{"compound": "Hf3Se", "space_group": "I-4", "system": "(110) surface, 15.3 Å film", "method": "AM05", "remark": "doubtful: it includes the strain energy of another functional's geometry", "surface energy [J m⁻²]": 1.73}
{"compound": "B2NP", "space_group": "Pmc2_1", "system": "(110) surface, 10.0 Å film", "method": "GGA-PBEsol", "EA [eV]": 4.27}
{"compound": "Pt3Pd7", "space_group": "P-1", "system": "Ag substitutional on Pd (Ag_{Pd}) (site 1 of 4), 1 in 21", "method": "HSE", "DOS near EF (about ±0.4 eV) [states/eV per atom]": 1.129}
{"compound": "Si35C33O2", "space_group": "P1", "system": "middle pair", "method": "HSE", "remark": "doubtful: it includes the strain energy of another functional's geometry", "pair binding energy (negative = bound) [eV]": -0.004}